DFT results

Task: estimate the r2SCAN+rVV10 result for the initially bare rutile TiO2(110) surface at HBr coverage of 3.5 nm⁻² (surface unit cell of 1.15 nm²) (remark: from a provisional projection; sensitive to the slab's thickness).
Answer: mean ICOHP of the intact O–Ti back bonds before modification, for surface O bonded to 1 H of the added atoms -6.06 eV and mean ICOHP per intact O–Ti back bond in the modified surface, surface O carrying 1 added H -3.74 eV